| Crystal | Symmetry | Functional | Result |
|---|---|---|---|
| La₄CuSi₃ | Pmm2 | r²SCAN | elastic constant (C44) 32.7 GPa; elastic constant (C55) 21.4 GPa; elastic constant (C66) 51.6 GPa |
| Nb₄CoSi | P4/mcc | r²SCAN | elastic constant (C11) 331 GPa; elastic constant (C12) 139 GPa; elastic constant (C13) 127 GPa; elastic constant (C33) 350 GPa; elastic constant (C44) 112 GPa; elastic constant (C66) 112 GPa |
| FePS | Pmn2₁ | r²SCAN | elastic constant (C44) 160 GPa; elastic constant (C55) 107 GPa; elastic constant (C66) 163 GPa |
| La₂Cu₂O₅ | C2/c | r²SCAN | elastic constant (C44) 60.8 GPa; elastic constant (C55) 56.7 GPa; elastic constant (C66) 54.0 GPa; elastic constant (C15) 5.8 GPa; elastic constant (C25) -1.0 GPa; elastic constant (C35) -6.9 GPa |
| FeInGaF₆ | C2 | r2SCAN+U | elastic constant (C44) 10.2 GPa; elastic constant (C55) 9.7 GPa; elastic constant (C66) 2.1 GPa; elastic constant (C15) -3.7 GPa; elastic constant (C25) 3.9 GPa; elastic constant (C35) 0.1 GPa |
| La₅Sn₃As | P6₃/mcm | r²SCAN | elastic constant (C11) 115 GPa; elastic constant (C12) 34.7 GPa; elastic constant (C13) 32.3 GPa; elastic constant (C33) 63.7 GPa; elastic constant (C44) 22.7 GPa |
| ScNiPtZn | I4̄m2 | r²SCAN | elastic constant (C11) 194 GPa; elastic constant (C12) 131 GPa; elastic constant (C13) 133 GPa; elastic constant (C33) 211 GPa; elastic constant (C44) 82.0 GPa; elastic constant (C66) 95.8 GPa |
| Ca₂CuSi₂ | C2/m | r²SCAN | elastic constant (C44) 54.4 GPa; elastic constant (C55) 39.7 GPa; elastic constant (C66) 50.2 GPa; elastic constant (C15) 9.3 GPa; elastic constant (C25) 2.6 GPa; elastic constant (C35) 11.1 GPa |